Simulation summary

1. Co at the Σ13 (320)[001] symmetric tilt grain boundary in fcc Cu, 1.45 solute atoms per nm²: PBEsol (remark: the same calculation in r2SCAN missed its lab check; the solute's site lies off the boundary plane) segregation energy from its most stable site in bulk Cu (negative if bound) (most stable site) 0.19 eV